{"compound": "sandwich of non-crystalline SiO2 between TiN(001) slabs (oxygen content raised by 1.7 atoms per nm²)", "system": "Si atom (bonded to 2 O at 1.63 to 1.73 Å, 1 C at 1.74 Å and 1 N at 1.83 Å; bonded to the added C; 1.9 Å into the amorphous SiO2 from the electrode's outer plane) at C on O's site (2.7 Å into the amorphous SiO2 from the electrode's outer plane) in a stack", "method": "PBEsol ΔSCF on r²SCAN geometries", "remark": "atoms' shifts narrowly missed their lab check; one small model of the interface; atoms move off their sites; the frozen core made Si's shifts 12% too large in test molecules", "core-level Si 2p binding-energy shift (relative to the same atom without the defect) [eV]": -1.28, "initial-state part of the Si 2p shift (relative to the same atom without the defect) [eV]": -1.03, "final-state (screening) part of the Si 2p shift (relative to the same atom without the defect) [eV]": -0.25}
{"compound": "interstitial O in a metal/insulator/metal stack of amorphous SiO2 between Ru(0001) electrodes, with 1.1 more O per nm²", "system": "1.1 Å from the electrode's outer plane at interface 2, 10.5×10¹³ per cm²", "method": "LAK", "remark": "one site in one model", "number of Bader electrons that the electrode gains from the defect": -0.91, "Bader charge of the O atom [e]": -0.95}
{"compound": "(-203) twin domain boundary in β-Ga2O3", "method": "DFT-r2SCAN", "remark": "from thin grains and few k-points, so it can be tenths of an eV off; the two grains' band edges are offset, which narrows the gap; may depend on the cell's size", "highest occupied level relative to the bulk valence band maximum [eV]": 0.42, "lowest empty level relative to the bulk conduction band minimum [eV]": -0.26}
{"compound": "Si substituting for Ni at the coincidence interface of Pnma NiSi(010) with two sheets of graphene", "system": "one antisite atom per 1.13 nm², matched at 4:21 surface cells, rotated by 12.6°, graphene strained by 2.4% and 1%", "method": "RPBE+D4", "remark": "the same calculation in r2SCAN missed its lab check; an idealized interface, with no sites tried inside the graphene", "Rice-Wang change in the work of separation per antisite atom (negative if embrittling) (antisite atom on the NiSi fracture surface) [eV]": -0.09}
{"compound": "reaction MoH2Cp2(g) + 2 SiH3N(CH3)2(g) → MoSi2(s) + 2 CH3NCH2(g) + 5 C2H2(g) + 5 H2(g)", "method": "ωB97M(2) with measured sublimation enthalpies and rev-vdW-DF2's formation energy of the solid", "remark": "the same calculation in ωB97M-V missed its lab check", "reaction enthalpy at 298 K [eV]": 10.66}
{"compound": "cleavage of a bond to H in BHN(C(CH3)(NCH3))(CH3)* forming BN(C(CH3)(NCH3))(CH3)* and H* on copper (111)", "method": "harmonic transition-state theory on optB88-vdW//rev-vdW-DF2", "remark": "the same calculation in rev-vdW-DF2 missed its lab check on barriers", "log10 of the forward rate constant in s⁻¹ (200 °C)": 10.9, "log10 of the forward rate constant in s⁻¹ (300 °C)": 11.4, "log10 of the forward rate constant in s⁻¹ (400 °C)": 11.8, "log10 of the backward rate constant in s⁻¹ (300 °C, per site at unit coverages)": 10.4}
{"compound": "H-WSTe on WSe2 (bilayer, AbA BaB, S-W-Te bottom to top)", "system": "sites lettered from the bottom, anions in capitals, strained to a common lattice", "method": "optB86b-vdW", "remark": "not checked against measurements; sensitive to the choice of valence shells", "interlayer spacing between the facing atomic planes [Å]": 3.108}
{"compound": "tungsten (110) (clean starting surface, added oxygen coverage 4.7 nm⁻²)", "system": "recoil ejection of O from the surface, kick along the outward normal to the O atom, which has 3 O-W bonds to the surface and lies 0.01 Å below the highest atom, 0.85 nm² cell at 0 K", "method": "r²SCAN molecular dynamics", "remark": "not checked against measurements", "outward kinetic energy left to the O once it has escaped (estimated after a recoil of 7.779 eV) [eV]": 0.22, "outward kinetic energy left to the O once it has escaped (estimated after a recoil of 10.72 eV) [eV]": 3.20}